First-principles data

ωB97M-V//ωB97X-D3(BJ) predicts that the gas-phase dissociative electron attachment e⁻ + Mo(NtBu)2(NH2)2 → Mo(NtBu)(NH2)2 + NtBu⁻ (remark: not checked against measurements; far from the other functionals; a ground state's spin is unsure) has a 0 K thermochemical threshold energy of 4.42 eV.

transition-state theory on rev-vdW-DF2//r2SCAN+rVV10 gives (1-ethyl-1,4-cyclohexadiene)(ethylbenzene)ruthenium adsorbed on a full inhibitor layer of bis(dimethylamino)dimethylsilane (bound by SiMe2(NMe2)2 + H* → SiC4H12N* + C2H7N; 2.1 per nm²), less one molecule per cell, on amorphous SiO2 with 4.1 OH per nm² (1.45 nm² cell, gas at 10 Pa) (remark: not checked against measurements; one patch of a glass that a learned potential made; the reference layer relaxed to a lower form; the slab has a lower form; with estimated vibrations) a log10 of the equilibrium site occupancy (fraction of sites) by the intact molecule at 250 °C, neglecting reactions of -6.8.

RPBE predicts that Li2PdAl (F-43m) (remark: not checked against measurements) has an electron-phonon interaction constant lambda of 0.369, a transport e-ph coupling strength λ<sub>tr</sub> of 0.383 and an ω<sub>log</sub> of 17.1 meV.

optB88-vdW//rev-vdW-DF2 gives SiH<sub>2</sub>Cl/NiSi(111) (Ni/Si termination, Cp precoverage 1.9 nm⁻²) (lateral cell area: 1.54 nm²) (remark: the same calculation in rev-vdW-DF2 missed its lab check on clean surfaces; the clean surface's cell may differ in width) a shift in adsorption energy vs. the clean surface (positive if weaker) of -0.15 eV.

r2SCAN+rVV10 gives the reaction Mg(C5H5)2(g) → MgC5H5* + C5H5* (dissociative adsorption; MgC5H5 goes to the Ga atom and C5H5 to the P atom) at two top atoms that surface each other across a trough (bare Ga and bare P) on adsorbate-free GaP(110) (lateral cell area of 1.25 nm²) a Mg-Ga distance in the product between the atoms that were meant to bond of 3.17 Å and a formed C-P bond length in the final state (FS) of 1.94 Å.

PBEsol (partly with r2SCAN force constants) + T-matrix and Boltzmann transport gives Cl on C's site in 3C-SiC (F-43m) (charge +3, no free-carrier scattering, 1e20 defects/cm³) (remark: the same calculation in r2SCAN missed its lab check on dopants that give free carriers; the defect's scattering is probably a little low; from a small supercell, whose images affect the defect strongly) an average rate of phonon scattering by defects at 2 THz of 0.20 ns⁻¹, an average rate of phonon scattering by defects at 3 THz of 1.2 ns⁻¹, an average rate of phonon scattering by defects at 4 THz of 5.8 ns⁻¹, an average rate of phonon scattering by defects at 6 THz of 180 ns⁻¹, an average rate of phonon scattering by defects at 8 THz of 140 ns⁻¹ and an average rate of phonon scattering by defects at 12 THz of 85 ns⁻¹.

HSE06 on r2SCAN+rVV10 geometries predicts that B-substituted GaN in the layered hexagonal phase, kept flat, with B at 4.17% cation-site occupancy (wz (0001) in-plane lattice, ε<sub>∥</sub> = 0%, 1 SQS, Ga<sub>46</sub>B<sub>2</sub>N<sub>48</sub>) (remark: not checked against measurements) has an energy of the highest occupied state measured from the wurtzite film's, with the anions as the common reference of 0.00 eV and a bottom of the conduction band relative to that in the wurtzite film after aligning at the anion sites of 0.09 eV.

LAK on r2SCAN geometries predicts that a Ga atom (bonded to 5 O; to 6 O without the defect; 2.45 Å from the defect) at interstitial H (charge +1; as a hydroxyl; nearest metals Ga at 2.5 Å, Ga at 2.5 Å, In at 2.6 Å, Ga at 2.7 Å and In at 3.1 Å) in amorphous oxide with a metal composition of In:Ga:Zn = 2:2:1 (remark: such values missed their lab check; a learned potential made the glass) has a quadrupole interaction constant C_Q of the ⁷¹Ga nucleus of -27.2 MHz.

transition-state theory on r2SCAN+rVV10 predicts that tetrakis(dimethylamido)hafnium adsorbed on a full inhibitor layer of 3-hexyne (bound by hexyne → C6H9* + ½ H2; 2.8 per nm²) on TiN(100) (clean surface) (slab cell with a surface area of 1.78 nm²) (remark: not checked against measurements; its electronic state is in doubt; with estimated vibrations) has a lg(k<sub>des</sub>/s⁻¹), molecular desorption, T = 150 °C of 11.8.

HSE06 hybrid DFT predicts that the point defect Ni<sub>Si</sub> in zincblende Si<sub>0.5</sub>Ge<sub>0.5</sub> (#216) (chemically ordered alloy, total spin moment of 1 μ_B in the -1 charge state and 2 μ_B in the -2 charge state) (remark: the spin is unsure; from an extrapolated curve; such barriers missed their lab check, and real ones can be far lower) has a classical activation energy for hole capture at charge -2, from the CC diagram of 0.68 eV.

r2SCAN meta-GGA predicts that a Ga atom (neighbours O at 1.84, 1.85 and 1.87 Å; nearest metal Ga at 3.07 Å; 1.89 Å from the defect) with the most spin in its sphere at an O vacancy (charge +1; the missing O was bonded to 2 In and 2 Ga; nearest metals Ga at 1.8 Å, Ga at 1.9 Å, In at 2.6 Å, In at 2.9 Å and Ga at 3.4 Å) in non-crystalline In-Ga oxide of metal composition In:Ga = 2:1 (remark: a learned potential made the glass; this form is never the stable one in HSE06) has a l = 0 component of the spin population in the atom's PAW augmentation sphere of 0.084 electrons, a spin-up minus spin-down p occupancy of the atom's PAW sphere of 0.099 electrons and a d component of the site-projected spin magnetisation (PAW sphere) of 0.010 electrons.

RPBE//rev-vdW-DF2 gives the step TiCl<sub>4</sub>* + H* → TiCl<sub>3</sub>* + HCl* on Al<sub>3</sub>Ti(110) with Al termination (remark: this method puts whole depositions too far uphill) a reaction energy for separately adsorbed reactants and products of 1.32 eV.

r2SCAN meta-GGA gives the non-polar orthorhombic Pbcn polymorph of Hf<sub>0.5</sub>Zr<sub>0.5</sub>O<sub>2</sub> with 6.25 cat.% Sn and uncompensated vacancies on 1.56% of O sites (σ = 0, single SQS configuration, Hf<sub>15</sub>Zr<sub>15</sub>Sn<sub>2</sub>O<sub>63</sub>) (remark: not checked against measurements) a shortest edge length of the pseudo-cubic unit cell of 4.944 Å, a middle pseudocubic lattice parameter of 5.224 Å and a longest cell edge in the pseudocubic setting of 5.721 Å.

GGA-PBEsol gives wurtzite Al0.67Sc0.33N with La on 16.7% of the cation sites ((0001) film at +3% biaxial strain, one quasi-random Al24Sc16La8N48 cell, uniform polarization reversal through the layered hexagonal structure) (remark: not checked against measurements) a barrier height for polarization switching of 110.6 meV per formula unit, an energy difference between the reversed and initial states at fixed dopant positions of 9.0 meV per formula unit and a P<sub>sp</sub> (half the switching charge along c) of 73.9 μC/cm².

transition-state theory on r2SCAN-D4//PBE0-D3(BJ) predicts that the gas-phase reaction Zn(NEtMe)2 + NH3 → Zn(NH2)(NEtMe) + HNEtMe (remark: not checked against measurements; the saddle lies below the separated products; the barrier from the reactants' complex may be much higher) has a log10 of the pseudo-first-order rate constant in s⁻¹ at 100 Pa of co-reactant and 200 °C of 2.5, a log10 of the pseudo-first-order rate constant in s⁻¹ at 100 Pa of co-reactant and 300 °C of 2.5 and a log10 of the pseudo-first-order rate constant in s⁻¹ at 100 Pa of co-reactant and 400 °C of 2.5.

binary-encounter-Bethe (BEB) theory on Hartree-Fock orbitals with an ωB97M-V threshold predicts that gaseous Se(CF3)Cl (name: chloro(trifluoromethyl)selenium) (remark: not checked against measurements) has an electron-impact TICS at 70 eV of 10.2 Å², an electron-impact TICS at 100 eV of 10.3 Å², an electron-impact TICS at 200 eV of 8.69 Å², an electron-impact TICS at 500 eV of 5.40 Å² and an electron-impact TICS at 1000 eV of 3.36 Å².

r2SCAN+rVV10 predicts that a free-standing (111) film of 5 cation layers cut from monoclinic (P21/c) HfO2 (at +3% biaxial strain, bare) (remark: not checked against measurements; the k-mesh can miss a band edge) has an EA (bulk band edge, mean of both faces) of 2.73 eV.

ωB97M-V/SMD//B3LYP-D4 with 12 explicit outer waters plus a DLPNO-CCSD(T) correction found without them gives the acid dissociation [AlCl2(H2O)4]⁺ ⇌ [AlCl2(OH)(H2O)3] + H⁺ in water (remark: the same calculation in ωB97M-V/SMD missed its lab check; the method's mean absolute error on like measurements is 1.9 log units; a structure keeps a stray imaginary mode) a pKa value at 25 °C of 8.1.

r2SCAN+rVV10 predicts that polar orthorhombic (Pca21) ZrO<sub>2</sub> with Te on 6.25% of the cation sites (zero stress, one Zr<sub>30</sub>Te<sub>2</sub>O<sub>64</sub> SQS supercell, coherent switching path through the t-phase) (remark: not checked against measurements) has a barrier height for polarization switching of 60.0 meV per formula unit, an energy difference between the reversed and initial states at fixed dopant positions of 2.9 meV per formula unit and a P<sub>sp</sub> (half the switching charge along c) of 49.8 μC/cm².

GGA-PBEsol predicts that the band of the O-H stretch of OH bonded to two Al (the lower in wavenumber of 2 such; 2 modes per cell) at the reacting site before the step O-H* + HfCl4 → O-HfCl3* + HCl on hydroxylated α-Al<sub>2</sub>O<sub>3</sub>(0001) (15.3 bridging OH/nm²) (A<sub>cell</sub> = 1.4 nm²) (remark: such values missed their lab check in r2SCAN+rVV10) has an intensity-weighted band center in the harmonic approximation of 3674 cm⁻¹.

PBE0-D3(BJ) gives gaseous AsH2(OtBu) a dipole moment μ of 1.41 D, an E(HOMO) of -7.56 eV, a calculated HOMO-LUMO energy gap of 7.15 eV, a ZPE of 371.3 kJ/mol, a standard molar entropy at 298 K of 382 J/(mol K) and a harmonic wavenumber of the most intense infrared absorption of 2136 cm⁻¹.

ωB97M-V/C-PCM//B3LYP-D4 predicts that the aqueous cleavage of the Ge-O bond of GeH2(GeH3)-OH (a cluster model of germanium) by HF with H3O⁺ (3 further explicit waters, etchant at 1 mol/L, its parts already together, associative path) (remark: this method missed its lab check) has a Gibbs free energy of the reactant complex relative to the separated reactants at 25 °C of 22.1 kJ/mol, a ΔG of the adduct intermediate with respect to the separate reactants at 25 °C of 9.0 kJ/mol and a Gibbs energy ΔG of the post-reactive complex relative to the reactants at infinite separation (25 °C) of 9.3 kJ/mol.

r2SCAN meta-GGA predicts that an O atom (bonded to 1 In and 2 Ga; 3.35 Å from the defect) at interstitial H (charge -1; as a hydroxyl; nearest metals Zn at 2.3 Å, Ga at 2.3 Å, Ga at 2.5 Å, Ga at 2.6 Å and Zn at 2.9 Å) in a-InGaZnO<sub>4</sub> (remark: such values missed their lab check; a learned potential made the glass; it may ionize in a larger cell; metals trap two of the electrons, and in HSE06 such forms are almost never as stable as charge +1) has a ¹⁷O C_Q of 6.15 MHz and an EFG tensor asymmetry of 0.21.

PBE0-D3(BJ) predicts that the gas-phase reaction Pt(CO)3(CNMe) → Pt(CO)2(CNMe) + CO (CNMe: methyl isocyanide) has a R(Pt-C_LG) in the reactant, LG = leaving group of 1.935 Å, a total Wiberg-Mayer bond index to the leaving ligand of 0.73, a relaxed force constant of the dissociating bond of 229 N/m, a q<sub>Bader</sub>(LG), reactant (LG = leaving group) of -0.13 e and a ΔE<sub>elec</sub> for dissociation into unrelaxed fragments of 169 kJ/mol.